According to r2SCAN on r2SCAN+rVV10 geometries, a surface Ta atom (bonded to 10 Ta, and to 2 C of the adsorbate; 0.1 Å above the adsorbate-free surface's top heavy atom) beside intact adsorbed HfCp(NMe2)3 on bare Ta(110) surface (coverage 0.81 per nm²) (remark: partly dissociated, with a bond stretched by over 18%) has a Bader charge on Ta in the ground state of 0.18 e and a Q_Bader of Ta (final state, incl. core-hole charge) of -0.52 e.